Simulation summary

Formula; Symmetry; Case; experiment; Method; Remark; Result
PbSi3C4; Cm, monoclinic; -; -; PW91; -; hole eff. mass (directional harmonic avg.) 0.632 m₀
6H-SiC; P63mc; +1.5% biaxial strain in the (0001) plane; SiC (6H, P63mc): hole mass 1 m_e (p-type, Hall measurements); GFN1-xTB (tight binding); -; "hole eff. mass (directional harmonic avg.) 0.764 m₀; E_strained − E_unstrained 7.586 meV atom⁻¹; direction-averaged in-plane stress σ_ip (positive for tension) 7.006 GPa"
Mo4SSe7; Cm, monoclinic; under biaxial strain of +0.8% in the (100) plane; -; LDA; -; hole eff. mass (directional harmonic avg.) 0.801 m₀
HfSn3O8; C222, orthorhombic; -; -; r2SCAN+D3(BJ)-ATM; doubtful; hole eff. mass (directional harmonic avg.) 2.665 m₀